DFT results

| Crystal | Symmetry | Method | Theoretical band gap [eV] |
|---|---|---|---|
| Al2SeS | R3m | HSE03 | 1.80 |
| orthorhombic BaSrZrTiO<sub>6</sub> | Pmmm | PBE+rVV10L | 2.35 |